Calculated properties

The (11-20) surface of ordered AlAs0.5Sb0.5 in R3m (d_slab = 18.7 Å) was studied in WC (remark: doubtful: it includes the strain energy of another functional's geometry), where its surface energy per unit area equals 0.61 J m-2. The (001) surface of MgC2 in I4/mmm (d_slab = 8.4 Å) was studied in GGA-PBE, where its surface energy per unit area equals 1.02 J m-2.